crystal	symmetry	method	result
Mn2Nb Laves phase	-	HSEsol	spin moment of niobium 0.13 Bohr magnetons; spin moment of manganese 3.82 Bohr magnetons
lacunar spinel GaNb4S8	-	BEEF-vdW	spin moment of niobium 0.00 Bohr magnetons
C15 NbCr2	Fd-3m	rVV10	spin moment of niobium 0.00 Bohr magnetons; spin moment of chromium 0.00 Bohr magnetons
A15 Nb3Al	Pm-3n	PBEsol	spin moment of niobium 0.00 Bohr magnetons